PBE+rVV10L gives manganese disulfide in Fd-3m, cubic a net spin moment of 0.98 Bohr magnetons per atom.

PBEsol+U predicts that thallium manganese fluoride in Pm-3m, cubic has a net spin moment of 0.00 Bohr magnetons per atom.

DFT (PBEsol) predicts that MnZnPd2 in Pmmm has a net spin moment of 1.09 Bohr magnetons per atom.

DFT (PBE) predicts that MgNi2O4 in Fddd (remark: not the ground state) has a net spin moment of 0.00 Bohr magnetons per atom.